Calculated properties

compound & system & theory & remark & result \\
\hline
reaction 9/4 MoSi2(s) + Mo(PF3)6(g) → 11/4 MoP2(s) + 1/2 MoP(s) + 9/2 SiF4(g) & - & rev-vdW-DF2 & this method missed its lab check, putting depositions too far uphill & electronic energy of reaction -14.17 eV; Gibbs reaction energy at 200 °C, all gases at 1 bar each -16.63 eV; Gibbs reaction energy at 300 °C, all gases at 1 bar each -17.09 eV; Gibbs reaction energy at 400 °C, all gases at 1 bar each -17.55 eV \\
gaseous Mo(CO)2(NO) & name: dicarbonyl(nitrosyl)molybdenum & B2GP-PLYP-D3(BJ)//ωB97X-D3(BJ) & not checked against measurements; the double hybrid and the other functionals disagree; spin-contaminated & IE_v 6.37 eV; AEA 2.53 eV; anion VDE 2.97 eV \\
gas-phase dissociative electron attachment e⁻ + Mo(NMe2)3 → Mo(NMe2)2 + NMe2⁻ & - & PBE0-D3(BJ)//ωB97X-D3(BJ) & not checked against measurements & reaction threshold energy from thermochemistry at 0 K 2.67 eV \\
α-cristobalite SiO$_2$(101) surface with 4.9 single silanol groups per nm² & N atom (in a molecule with no bond to the surface; bonded to H, C and Si; accepting an H bond from O, donating an H bond to O; one of 2 alike) of intact adsorbed SiH2(NHtBu)2, θ = 0.61 nm⁻² & PBEsol ΔSCF on r2SCAN+rVV10 geometries & its lab check passed, but had no case like this & N 1s XPS binding energy referred to the vacuum level of the surface before adsorption and calibrated to a single measured peak 404.24 eV \\
wurtzite ZnO with Ca on 8.33% of the cation sites & (0001) film at +1% biaxial strain, one quasi-random Zn44Ca4O48 cell & r2SCAN+rVV10 & not checked against measurements & k_t² 16.1 % \\
Al-doped HfO2/SiO2 on Si(001) & Si atom (bonded to 4 Si at 2.35 to 2.36 Å; 7.2 Å into the Si from the Si/SiO2 interface at the channel's lower face) in a stack & r2SCAN ΔSCF on HSE06 geometries & atoms' shifts narrowly missed their lab check; one small model of the interface; the frozen core made Si's shifts 12% too large in test molecules & Si 2p core-level shift with respect to the mean binding energy in the silicon interior 0.00 eV \\
Ti-site Al in amorphous Ti$_{35}$Al$_{15}$N$_{50}$ & mean of the per-site values & r²SCAN & not checked against measurements; a learned potential made the glass & substitution energy relative to bulk Al and bulk Ti 1.07 eV \\
N dangling bond (backed by three Al) near the interface of Al$_2$O$_3$ on Al$_{0.25}$Ga$_{0.75}$N(0001) & 1.3 Å deep in Al$_{0.25}$Ga$_{0.75}$N, interface 2, N-face (000$\bar{1}$) Al$_{0.25}$Ga$_{0.75}$N/Al$_2$O$_3$ & TASK & one site in one model; shallow levels aren't counted & lowest-energy charge state with the Fermi level at the Al$_{0.25}$Ga$_{0.75}$N valence band edge 1 e; stable defect charge state at E$_F$ = E$_C$ of Al$_{0.25}$Ga$_{0.75}$N -1 e \\
reaction chd* → cyclo[CH2CHCHCHCHCH]* + H* on Ru(0001) precovered with 1.9 (EtCp) per nm² & 1.59 nm² cell, chd: 1,3-cyclohexadiene & optB88-vdW//rev-vdW-DF2 & the same calculation in rev-vdW-DF2 missed its lab check on clean surfaces' barriers & activation energy (E$_a$) relative to the adsorbed reactant state 0.36 eV \\
Sb-doped Ge (Fd-3m, 3.4×10²⁰ cm⁻³, 0.781 at.% substitutional Sb) & periodic dopants in the neutral charge state, undoped r2SCAN lattice vectors, spin-orbit effects omitted, bottom of the conduction band taken at L & TASK on r2SCAN geometries & not checked against measurements & free electrons per dopant 1 \\
aqueous-phase scission of the gallium–phosphorus bond in Ga(OH)$_2$(H$_2$O)-PH$_2$ (a molecular model for GaP) by the OH⁻ ion & 1 further explicit water, etchant at 1 mol/L, an alternative to the lowest path found, hydrolysis & r2SCAN-D4/SMD//B3LYP-D4 & this method missed its lab check; the metal has fewer neighbors than in many solids, so may react far more easily than its film; the metal may hold too few waters; with so few waters the separated reactants lie too high, so the etchant seems too reactive; ωB97M-V's barriers on metals are below measured ones & Gibbs energy of activation at 25 °C taken as the largest increase from the reactants or any preceding minimum 102.3 kJ mol⁻¹ \\
hydroxylated α-Al$_2$O$_3$(0001) slab bearing 15.3 bridging OH per square nanometer of surface & band of the O-H stretch of hydrogen-bonded OH bonded to two Al (2 modes per cell) at the reacting site before the step O-H* + HfCl4 → O-HfCl3* + HCl, 1.4 nm² supercell & GGA-PBEsol & - & bond length averaged over the stretching bonds 0.989 Å \\
an isolated pair of neutral Se and Tl atoms & lowest electronic state found, spin-unrestricted & scalar-relativistic Hartree-Fock & unlike r2SCAN's & twice the total spin projection (2S_z) at 0.4 Å 3 \\
the gas-phase reaction Sn(iBu)Cl3 → SnHCl3 + Me2C=CH2 & - & transition-state theory on PBE0-D3(BJ) & not checked against measurements & lg(k∞/s⁻¹) at T = 200 °C -15.8; lg(k∞/s⁻¹) at T = 300 °C -10.8; lg(k∞/s⁻¹) at T = 400 °C -7.2 \\
gas-phase dissociative ionization e⁻ + SiF3(dmae) → SiF2(dmae)⁺ + F + 2 e⁻ & dmae: 2-dimethylaminoethoxo & B2GP-PLYP-D3(BJ)//ωB97X-D3(BJ) & not checked against measurements & reaction threshold energy from thermochemistry at 0 K 11.51 eV \\
bare NiAl(110) & C atom (bonded to 3 H and Si; one of 3 alike) of intact adsorbed SiHMe3, coverage 1.08 per nm² & PBEsol ΔSCF on r2SCAN+rVV10 geometries & not checked against measurements; the hole is probably overscreened in this small cell & core-level C 1s binding-energy shift (relative to C bonded to 3 H and Si in gaseous SiHMe3, after adding the adsorbate-free surface's work function) -0.73 eV \\